Calculated properties

With PET-OMat-S (machine-learned potential), we obtain for Ni substituting for Zn in Zn2Al5 in C2/m (1 in 10) a substitution energy of -0.8 eV.
With DFT-r2SCAN, we obtain for a Sb dopant on a Cd site (4-fold site) in As1 Br1 Cd2 in P3m1 (1 out of 18) (remark: doubtful: it includes the strain energy of another functional's geometry) a substitution energy of 1.0 eV.
Calculations on As substituting for Se in trigonal Se in P3121 (1 in 27) with rev-vdW-DF2 (remark: doubtful: it includes the strain energy of another functional's geometry) yield a substitution energy of 0.2 eV.
With DFT-PBE, we obtain for an Al dopant on a Sc site in zinc blende scandium mononitride (1 out of 16) (remark: doubtful: it includes the strain energy of another functional's geometry) a substitution energy of 1.0 eV.
With MACE-MPA-0+D3(BJ) (machine-learned potential), we obtain for a Hg dopant on an Al site in ZnAl₂O₄ (zinc aluminate) in I4₁/amd (1 out of 8) a substitution energy of 9.3 eV.
With DFT-PBEsol, we obtain for an O dopant on a N site (next to 1 Hf, 1 Nb and 4 Zr) in Hf2 N6 Nb1 Zr3 in P2/m (1 out of 12) a substitution energy of -1.3 eV.
Calculations on a Sn dopant on an As site in As1 Ga2 In1 P2 in Imm2 (1 out of 5) with PBE+D3 (remark: doubtful: it includes the strain energy of another functional's geometry) yield a substitution energy of 1.6 eV.
Calculations on a Se dopant on a S site in Ir1 S1 Sb1 in Pmn2₁ (1 out of 8) with DFT (LDA) yield a substitution energy of 0.4 eV.